{"compound": "initially bare Si(100), with buckled dimers (p(2×2)), then modified (added H: 3.4 per nm²)", "system": "recoil ejection of SiH from the surface, kick along the outward normal to the group SiH as a whole, which has 3 Si-Si bonds to the surface and whose Si lies 1.39 Å below the highest atom, 1.18 nm² cell at 0 K", "method": "r2SCAN+rVV10 on r2SCAN geometries", "remark": "the same calculation in r2SCAN missed its lab check on differences between elements' cohesive energies", "unrelaxed binding energy of SiH (cost of removal as a neutral unit, all atoms fixed) [eV]": 7.10}
{"compound": "clean Si0.5Ge0.5(100) with the p(2×2) buckled-dimer reconstruction", "system": "recoil ejection of Si from the surface, kick along the outward normal to the Si atom, which has 2 Si-Ge and 1 Si-Si bonds to the surface and lies 0.90 Å below the highest atom, 1.22 nm² cell at 0 K", "method": "PBEsol on r2SCAN geometries", "remark": "not checked against measurements", "unrelaxed removal energy of neutral Si (all atoms fixed) [eV]": 6.35}
{"compound": "α-cristobalite SiO2(101) with 4.9 Si-CH3 per nm²", "system": "recoil ejection of CH3 from the surface, kick along the outward normal to the group CH3 as a whole, which has 1 C-Si bond to the surface and whose C lies 0.70 Å below the highest atom, 1.63 nm² cell at 0 K", "method": "PBEsol on r2SCAN geometries", "remark": "not checked against measurements", "unrelaxed binding energy of CH3 (cost of removal as a neutral unit, all atoms fixed) [eV]": 4.81}
{"compound": "Cl-modified Cu(110) (1.4 Cl nm⁻² added to the bare surface)", "system": "recoil ejection of Cl from the surface, kick along the outward normal to the Cl atom, which has 2 Cl-Cu bonds to the surface and is outermost, 0.72 nm² cell at 0 K", "method": "PBEsol on r2SCAN geometries", "remark": "the same calculation in r2SCAN missed its lab check on differences between elements' cohesive energies", "unrelaxed removal energy of neutral Cl (all atoms fixed) [eV]": 3.91}
{"compound": "β-Si3N4(0001) with 6.0 Si-H and 6.0 NH per nm²", "system": "recoil ejection of H from the surface, kick along the outward normal to the H atom, which has 1 H-Si bond to the surface and is outermost, 1.50 nm² cell at 0 K", "method": "HSE06 on r2SCAN geometries", "remark": "not checked against measurements", "unrelaxed removal energy of neutral H (all atoms fixed) [eV]": 4.05}
{"compound": "initially clean TiN(100) with 16.8 F atoms added per nm²", "system": "recoil ejection of F from the surface, kick along the outward normal to the F atom, which has 1 F-Ti bond to the surface and is outermost, 0.71 nm² cell at 0 K", "method": "RPBE on r2SCAN geometries", "remark": "not checked against measurements", "unrelaxed removal energy of neutral F (all atoms fixed) [eV]": 5.17}